DFT results

1. TaNb3C2N2 (P-6m2): rev-vdW-DF2 mean density of states in a window of roughly ±0.4 eV centred on E<sub>F</sub> 0.386 states/eV per atom